Computed values

1. alpha-Al$_2$O$_3$, Si-Si pair (Si$_{\mathrm{Al}}$–Si$_{\mathrm{Al}}$), charge +1, spin 1/2, about C1 symmetry, nucleus: O with 1 Si at 1.73 Å and 3 Al at 1.89 to 2.10 Å, 1.73 Å from the atom with the most spin: PBEsol on HSE06 geometries (remark: this charge is never the stable one) isotropic part of the ¹⁷O hyperfine tensor -122 MHz, ¹⁷O dipolar hyperfine coupling T (A∥ = a$_{iso}$ + 2T) -8.55 MHz, site spin magnetisation (Voronoi-cell integration) 0.063 electrons
2. baddeleyite (ZrO$_2$), F-Y pair (F$_{\mathrm{O}}$–Y$_{\mathrm{Zr}}$), charge -1, spin 1/2, on the O site with 3 Zr at a mean 2.09 Å, about C1 symmetry, nucleus: O with 4 Zr at 2.14 to 2.30 Å, 2.14 Å from the atom with the most spin: DFT-HSE06 isotropic part of the ¹⁷O hyperfine tensor 0.17 MHz, ¹⁷O dipolar hyperfine coupling T (A∥ = a$_{iso}$ + 2T) -6.58 MHz, e²qQ/h for ¹⁷O 0.34 MHz, η$_Q$ 0.79, site spin magnetisation (Voronoi-cell integration) 0.077 electrons, net p-electron spin within the atom's projector augmented-wave sphere 0.017 electrons
3. tetragonal SrTiO$_3$ [I4/mcm], Ti-site Ag (Ag$_{\mathrm{Ti}}$), charge 0, spin 1/2, about C1 symmetry, nucleus: O with 1 Ti at 1.85 Å, 1 Ag at 2.11 Å and 2 Sr at 2.58 to 2.64 Å, 2.11 Å from the atom with the most spin: r2SCAN on HSE06 geometries (remark: this charge is never the stable one; some of the distortion may be the host's own; in a test radical the isotropic part was over 25% off the all-electron value) isotropic part of the ¹⁷O hyperfine tensor -85.8 MHz, ¹⁷O dipolar hyperfine coupling T (A∥ = a$_{iso}$ + 2T) -29.8 MHz
4. HfO2 [Pca21], La on Hf's site next to Y on Hf's site, charge -1, spin 1/2, about C1 symmetry, nucleus: O with 3 Hf at 2.11 to 2.24 Å and 1 La at 2.43 Å, 4.59 Å from the atom with the most spin: PBEsol on HSE06 geometries (remark: this charge is never the stable one; the electron may be partly the host's own) isotropic part of the ¹⁷O hyperfine tensor -2.55 MHz, ¹⁷O dipolar hyperfine coupling T (A∥ = a$_{iso}$ + 2T) -4.54 MHz, e²qQ/h for ¹⁷O -1.38 MHz, site spin magnetisation (Voronoi-cell integration) 0.028 electrons
5. quartz (SiO$_2$) [P3$_2$21], Ge-Cu pair (Ge$_{\mathrm{Si}}$–Cu$_{\mathrm{i}}$), charge 0, spin 1/2, about C1 symmetry, nucleus: O with 1 Si at 1.60 Å and 1 Ge at 1.77 Å, 3.44 Å from the atom with the most spin: PBEsol on HSE06 geometries (remark: this charge is never the stable one) isotropic part of the ¹⁷O hyperfine tensor -26.2 MHz, ¹⁷O dipolar hyperfine coupling T (A∥ = a$_{iso}$ + 2T) -6.52 MHz, e²qQ/h for ¹⁷O -5.80 MHz, site spin magnetisation (Voronoi-cell integration) 0.040 electrons
6. MgO [Fm-3m], Sc on Mg's site next to a vacancy of O, charge 0, spin 1/2, about C2v symmetry, nucleus: O with 6 Mg at 2.07 to 2.11 Å, 4.61 Å from the atom with the most spin, mean of 2 alike: PBEsol on HSE06 geometries isotropic part of the ¹⁷O hyperfine tensor 3.73 MHz, ¹⁷O dipolar hyperfine coupling T (A∥ = a$_{iso}$ + 2T) 0.19 MHz, e²qQ/h for ¹⁷O -0.14 MHz, site spin magnetisation (Voronoi-cell integration) -0.002 electrons
7. HfZrO$_4$ [Pc], Si-W pair (Si$_{\mathrm{Hf}}$–W$_{\mathrm{Hf}}$), polar orthorhombic phase, Hf and Zr in alternate (001) planes, charge +1, spin 1/2, about C1 symmetry, nucleus: O with 1 W at 2.04 Å, 2 Zr at 2.17 to 2.26 Å and 1 Hf at 2.30 Å, 2.04 Å from the atom with the most spin: r2SCAN on HSE06 geometries (remark: in a test radical the isotropic part was over 25% off the all-electron value) isotropic part of the ¹⁷O hyperfine tensor -3.99 MHz, ¹⁷O dipolar hyperfine coupling T (A∥ = a$_{iso}$ + 2T) -5.23 MHz
8. β-Ga$_2$O$_3$, Ca-Li pair (Ca$_{\mathrm{Ga}}$–Li$_{\mathrm{Ga}}$), charge -2, spin 1/2, on the Ga site with 4 O at a mean 1.84 Å and the Ga site with 6 O at a mean 2.00 Å, about C1 symmetry, nucleus: O with 1 Ga at 1.93 Å, 1 Li at 1.95 Å and 1 Ca at 2.28 Å, with the most spin: r2SCAN on HSE06 geometries (remark: in a test radical the isotropic part was over 25% off the all-electron value) isotropic part of the ¹⁷O hyperfine tensor -92.6 MHz, ¹⁷O dipolar hyperfine coupling T (A∥ = a$_{iso}$ + 2T) -124 MHz
9. hexagonal La$_2$O$_3$ [P$\bar{3}$m1], Hf-O pair (Hf$_{\mathrm{La}}$–O$_{\mathrm{i}}$), charge +2, spin 1/2, about C1 symmetry, nucleus: O with 1 Hf at 2.05 Å and 3 La at 2.43 to 3.03 Å, 2.43 Å from the atom with the most spin: PBEsol on HSE06 geometries isotropic part of the ¹⁷O hyperfine tensor -29.9 MHz, ¹⁷O dipolar hyperfine coupling T (A∥ = a$_{iso}$ + 2T) -44.8 MHz, e²qQ/h for ¹⁷O -5.12 MHz, site spin magnetisation (Voronoi-cell integration) 0.300 electrons
10. alpha-quartz GeO2 [P3121], Al on Ge's site next to interstitial H, charge +1, spin 1/2, about C1 symmetry, nucleus: O with 1 Al at 1.82 Å and 1 Ge at 1.83 Å, with the most spin: DFT-HSE06 (remark: HSE06, which gave the structure, may spread the hole too far) isotropic part of the ¹⁷O hyperfine tensor -49.3 MHz, ¹⁷O dipolar hyperfine coupling T (A∥ = a$_{iso}$ + 2T) -120 MHz, e²qQ/h for ¹⁷O -12.1 MHz, η$_Q$ 0.82, site spin magnetisation (Voronoi-cell integration) 0.796 electrons, spin-up minus spin-down s occupation in the atom's PAW sphere 0.012 electrons